DFT results

crystal & system & method & remark & n-type Schottky barrier for P away from the electrode relative to P toward it [eV] \\
\hline
orthorhombic (Pca2_1) Hf0.5Zr0.5O2(001) ferroelectric capacitor with N-terminated ZrN(111) electrodes at zero bias & t_FE = 8 cation layers, ordered cations, B1-ZrN strained to the FE lattice, abrupt monodomain model, P vs. cubic fluorite & PBEsol with a finer k-mesh on r2SCAN+rVV10 geometries & the same calculation in r2SCAN+rVV10 missed its lab check; the electrode is strained by up to 6.7%; an electrode reconstructed; includes any change in the interface's bonding & -0.48 \\